First-principles data

With r2SCAN meta-GGA, we obtain for interstitial Al in MgZn7Se8 (F-43m) (an ordered alloy) (remark: the guest may have taken a host atom's site) a Bader charge of the Al atom in charge state +3 of 2.26 e and a Bader charge of the Al atom in charge state +1 of 2.16 e.
Calculations on a top Al atom (originally bonded to 3 O and 3 F) carrying 3 CF3COO (the surface has 3 F fewer) on fluorinated α-Al2O3(0001) with 15.3 F/nm² (1.37 nm² cell) with r²SCAN+rVV10 yield an atomic charge of Al from Bader analysis of 2.64 e, a Q_Bader(ligands, total) of -2.62 e, a Δz(Al), outward positive of 1.65 Å, a minimum Al-surface bond length of 1.78 Å and a number of bonds still linking the Al atom to the surface of 3.
With r²SCAN+rVV10, we obtain for interstitial Al in 2H-MoTe2 (P63/mmc) a Bader charge of the Al atom in charge state -1 of 2.14 e.
With r²SCAN+rVV10, we obtain for a top Al atom (originally bonded to 6 F) carrying 2 I (the surface has 2 F fewer) on 6-coordinate surface site on α-AlF3(01-12) (1.92 nm² cell) (remark: a state may be metastable) an atomic charge of Al from Bader analysis of 2.55 e, a Q_Bader(ligands, total) of -1.37 e, a Δz(Al), outward positive of -0.03 Å, a minimum Al-surface bond length of 1.78 Å and a number of bonds still linking the Al atom to the surface of 4.